The band of the bend of OH bonded to three La (the 3rd highest in wavenumber of 3 such; 2 modes per cell) at the reacting site after the step O-HfCl3* + H2O → O-HfCl2(OH)* + HCl (earlier: HfCl4 binds at O-H and loses Cl as HCl) on hydroxylated hexagonal La2O3(0001), with 10.0 OH per nm² (1.2 nm² cell) was studied in rev-vdW-DF2 (remark: such values missed their lab check in r2SCAN+rVV10; one of several forms of this termination; the product may have lower forms; less sure, as it couples to atoms that were held), where its harmonic wavenumber (intensity-weighted mean) equals 595 cm-1.
The band of the torsion of OH bonded to Zr (one mode per cell) at the reacting site before the step Zr-O-H* + Hf(NMe2)4 → Zr-O-Hf(NMe2)3* + HNMe2 (earlier: ZrCl4 binds at O-H and loses Cl as HCl, then H2O replaces the grafted group's Cl with OH, releasing HCl (three times)) on alpha-cristobalite SiO2 (101) surface carrying 4.9 × 10¹⁴ single silanols/cm² (cell covering 1.6 square nanometres) was studied in r2SCAN+rVV10 (remark: such values missed their lab check in r2SCAN+rVV10; less sure, as it couples to atoms that were held), where its harmonic wavenumber equals 440 cm-1 and its harmonic wavenumber with D in place of H equals 330 cm-1.
A pair made of La incorporated on the Zr sublattice and the H interstitial in HfZrO4 (Pc, #7) (polar orthorhombic phase, Hf and Zr in alternate (001) planes, charge 0, C1 symmetry, local vibrational mode: the highest of 2, mainly a stretch of O-H) was studied in HSE06 at r2SCAN's lattice, where its harmonic wavenumber equals 3656 cm-1.
Within PBEsol at r2SCAN's lattice, a pair made of Si incorporated on the In sublattice and a Ga monovacancy in CuAu-I ordered InGaAs2 (P-4m2, #115) (In and Ga in alternate (001) planes (the real alloy is mostly random), charge -2, C1 symmetry, local vibrational mode: the 2nd highest of 3) is found to have a harmonic wavenumber (64-site cell, one k-point) of 334 cm-1.
The band of the rock of CH3 bonded to N (mixed with the antisymmetric deformation of CH3 bonded to N; the highest in wavenumber of 3 such; 4 modes per cell) at the reacting site after the step Hf(NMe2)4 → Hf(NMe2)3* + NMe2* on Ru(0001) with hcp-site O at one-quarter-monolayer coverage in a (2×2) arrangement (cell covering 1.0 square nanometres) was studied in rev-vdW-DF2 (remark: such values missed their lab check in r2SCAN+rVV10; the product may have lower forms), where its harmonic wavenumber (intensity-weighted mean) equals 1219 cm-1.
Within DFT-r2SCAN, a pair made of a P antisite on the In site and an In monovacancy in ZB InP (charge -1, Cs symmetry, local vibrational mode: the 5th highest of 10 found about its light atoms, mostly of atoms other than the defect's P, in a phonon gap) (remark: its lab check passed, but had no case like this; further local modes may be missing) is found to have a harmonic wavenumber of 275 cm-1.
Within rev-vdW-DF2, the band of the symmetric Si-C stretch of CH3 bonded to Si (one mode per cell) at the reacting site after the step S-H* + SiMe3(NMe2) → S-SiMe3* + HNMe2 on sphalerite-type ZnS(110) with a 2:1 mix of molecular and dissociated (SH + H) H2S, totaling one molecule per surface Zn (cell covering 1.2 square nanometres) (remark: the product may have lower forms) is found to have a harmonic wavenumber of 611 cm-1.
The band of the Hf-O stretch of O bonded to two Hf (mixed with the antisymmetric Hf-O stretch of O bonded to three Hf; skeletal bend at Hf bonded to Cl and four O; one mode per cell) at the reacting site after the step O-H* + (O)2HfCl2* → (O)3HfCl* + HCl (earlier: HfCl4 binds at O-H and loses Cl as HCl, then the grafted group loses Cl as HCl to another O-H; one surface proton had also moved) on hydroxylated monoclinic HfO2(001) (bridging OH density 7.6 nm⁻²) (cell covering 1.1 square nanometres) was studied in rev-vdW-DF2 (remark: such values missed their lab check in r2SCAN+rVV10; the product may have lower forms; less sure, as it couples to atoms that were held), where its harmonic wavenumber equals 541 cm-1.
Within HSE06 at r2SCAN's lattice, a pair made of C incorporated on the B sublattice and the H interstitial in cubic BN (charge -2, C1 but nearly Cs symmetry, local vibrational mode: the highest of 3, mainly a stretch of C-H) is found to have a harmonic wavenumber of 3541 cm-1.
The band of the bend of SnH bonded to three Si (2 modes per cell) at the reacting site after the step GeH4(g) → GeH3* + H* (at the two atoms of one dimer (bare Si and bare Sn)) on (2×1) reconstruction of clean Si(001) (cell covering 2.4 square nanometres) was studied in r2SCAN+rVV10 (remark: the product may have lower forms), where its harmonic wavenumber (intensity-weighted mean) equals 459 cm-1 and its harmonic wavenumber with D in place of H equals 325 cm-1.
Within RPBE, a pair made of N incorporated on the S sublattice and Ta incorporated on the W sublattice in 2H-WS2 (P63/mmc, #194) (2H polytype, at the measured lattice, charge -1, Cs symmetry, local vibrational mode: the highest of 4) is found to have a harmonic wavenumber of 598 cm-1.
Within HSE06 at r2SCAN's lattice, a pair made of Si incorporated on the Ga sublattice and a Ga monovacancy in wurtzite GaN (charge -2, C1 symmetry, local vibrational mode: the 2nd highest of 6 found about its light atoms, mostly of atoms other than the defect's Si) (remark: the defect has a further local mode, which wasn't calculated; may lie within the host's longitudinal optical band) is found to have a harmonic wavenumber of 770 cm-1.
Within DFT-PBEsol, the band of the Al-Cl stretch of Cl bonded to Al (one mode per cell) at the reacting site before the step O-AlCl2* + H2O → O-AlCl(OH)* + HCl (earlier: AlCl3 monomer binds at O-H and loses Cl as HCl) on amorphous InGaZnO4 with 6.9 OH per nm² (1.2 nm² cell) (remark: such values missed their lab check in r2SCAN+rVV10; one small patch, and a learned potential made the glass) is found to have a harmonic wavenumber of 525 cm-1.
Within PBEsol at r2SCAN's lattice, Na on Ca's site next to interstitial H in CaF2 (Fm-3m) (charge 0, C2v symmetry, local vibrational mode: the 2nd highest of 4, a bend or wag of H across its bonds to F and F) is found to have a harmonic wavenumber of 1478 cm-1.
A pair made of Zr incorporated on the Sc sublattice and the H interstitial in cubic Sc2O3 (charge 0, C1 symmetry, local vibrational mode: the 3rd highest of 3) was studied in PBEsol at r2SCAN's lattice, where its harmonic wavenumber (80-site cell, one k-point) equals 845 cm-1.
A loss peak (mostly the scissor of NH2 bonded to Si) in the infrared difference spectrum (after less before, reacting groups only, field normal to the surface, 20 cm-1 line width) of the step N-H* + Hf(NMe2)4 → N-Hf(NMe2)3* + HNMe2 on β-Si3N4(10-10) with 4.5 NH2 and 4.5 NH per nm² (1.3 nm² cell) was studied in r2SCAN+rVV10 (remark: such values missed their lab check in r2SCAN+rVV10; the product may have lower forms), where its harmonic wavenumber equals 1583 cm-1.
Within rev-vdW-DF2, the band of the bend of CH bonded to two C and Ru (the 2nd highest in wavenumber of 6 such; one mode per cell) at the reacting site after the step RuCp2 → Ru(C5H5)* + C5H5* on adsorbate-free Ta(110) (cell covering 1.2 square nanometres) (remark: such values missed their lab check in r2SCAN+rVV10; the product may have lower forms) is found to have a harmonic wavenumber of 1239 cm-1.
Within PBEsol at r2SCAN's lattice, a pair made of Al incorporated on the Zn sublattice and Sn incorporated on the Zn sublattice in wurtzite ZnO (charge +1, Cs symmetry, local vibrational mode: the highest of 7, mainly a stretch of O-Al) (remark: its lab check passed, but had no case like this; the structure may be metastable in r2SCAN) is found to have a harmonic wavenumber of 655 cm-1.
Within rev-vdW-DF2, the band of the rock of CH3 bonded to N (the highest in wavenumber of 4 such; one mode per cell) at the reacting site before the step NMe2* + H* → HNMe2 (earlier: HNMe2 dissociates at a bond to H) on bare Mo(110) (1.1 nm² cell) (remark: such values missed their lab check in r2SCAN+rVV10) is found to have a harmonic wavenumber of 1158 cm-1.
N on As's site next to Zn on Ga's site in zinc-blende GaAs (F-43m) (charge -1, C3v symmetry, local vibrational mode: the 2nd highest of 2) was studied in RPBE at r2SCAN's lattice, where its harmonic wavenumber (64-site cell, one k-point) equals 434 cm-1.
A pair made of Ge incorporated on the Zr sublattice and Si incorporated on the Zr sublattice in monoclinic ZrO2 (P21/c, #14) (charge -2, C1 symmetry, local vibrational mode: the 3rd highest of 3, mainly a stretch of O-Si) was studied in PBEsol at r2SCAN's lattice (remark: its lab check passed, but had no case like this; the structure may be metastable in r2SCAN), where its harmonic wavenumber equals 834 cm-1.
Within DFT-PBEsol, the band of the symmetric Mo-F stretch of F bonded to Mo (mixed with the Al-O stretch of O bonded to three Al and Mo; one mode per cell) at the reacting site after the step MoF6 → MoF5* + F* on bare α-Al2O3(0001) (1.4 nm² cell) (remark: such values missed their lab check in r2SCAN+rVV10; the product may have lower forms; less sure, as it couples to atoms that were held) is found to have a harmonic wavenumber of 693 cm-1.